First-principles data

| Formula | Space group | System | Theory | Remark | Result | observed |
|---|---|---|---|---|---|---|
| YNb₂Ru₃ | P4/mmm | neutral Ru antisite on the Nb site, 24-atom cell, from the pure elements | MS-B86bl | doubtful: it includes the strain energy of another functional's geometry | formation energy 1.90 eV | - |
| (010)-oriented CaBiO₃ surface | P2₁/c | 12.0 Å film | HISS | doubtful: it includes the strain energy of another functional's geometry | surface formation energy 0.45 J/m2 | - |
| ZrF4 | I41/amd | Hf substituting for Zr, 1 in 8 | PBEsol | - | energy of substitution -0.09 eV | - |
| La5PtZn4 | P4/mmm | - | PBEsol | - | minimum optical phonon frequency ω_min at the Γ point (imaginary modes negative) 28.10 1/cm | - |
| SrCa₅S₆ | C2/m | Br replacing S (site 2 of 2), 1 in 24 | r2SCAN+rVV10 | - | theoretical largest gap near E_F 2.828 eV; theoretical occupied-unoccupied gap 0.000 eV | - |
| (110)-oriented Ba₄AsSe₂ surface | Cmcm | 8.7 Å film | PBEsol | doubtful | mean density of states in a window of roughly ±0.2 eV centred on E_F 0.678 states/eV per atom | - |
| HfTa₄Nb₂C₇ | C2/m | neutral N at an interstitial site, 28-atom cell | HSE06 | - | mean density of states in a window of roughly ±0.4 eV centred on E_F 0.233 states/eV per atom | - |
| (112̄0)-oriented TiNiAl₂ surface | P3m1 | 9.8 Å film | PBEsol | - | mean density of states in a window of roughly ±0.2 eV centred on E_F 0.810 states/eV per atom | - |
| Zr₆CuAs₂ | P6̄2m | - | PBEsol | - | volume 19.1 Å³ per atom | - |
| (001)-oriented zirconium titanate surface | C2/m | 7.2 Å film | PBEsol | - | IP 6.24 eV | - |
| scheelite-type CaMoO4 | I41/a | Ta substituting for Ca, 1 in 4 | MS0 | - | net μ_spin per cell 2.999 Bohr magnetons; max. atomic spin moment m_s 0.862 Bohr magnetons | - |
| (110)-oriented TiV₄Pt₅ surface | P4/mmm | 3.8 Å film | r2SCAN | - | work function φ 4.59 eV | - |
| stibnite Sb2S3 | Pnma | - | DD-RSH-CAM | - | theoretical largest gap near E_F 1.769 eV; theoretical occupied-unoccupied gap 1.769 eV | band gap 1.72 eV (orthorhombic, 298 K, direct) |
| Ga2NP | Cm | Si substituting for Ga (site 1 of 6), 1 in 12 | HSE06 | - | theoretical largest gap near E_F 0.472 eV; theoretical occupied-unoccupied gap 0.000 eV | - |
| (101̄0)-oriented Mg₃Y₃RhPd₂ surface | P6̄2m | 6.3 Å film | r2SCAN | - | surface formation energy 1.20 J/m2 | - |
| beta-sodium azide | - | neutral O at an interstitial site, 32-atom cell, N-rich | r2SCAN | - | formation energy 0.13 eV | - |